First-principles data

Task: estimate the AM05 result for a neutral missing Si atom (VSi) in zinc-blende SiGe (periodic cell with 54 atoms) (remark: doubtful).
Answer: net spin moment of the cell 0.028 μB

Q: What does PBEsol give for CoWSi (No. 62)?
A: The density of states within about 0.4 eV of the Fermi level is 0.692 states/eV per atom.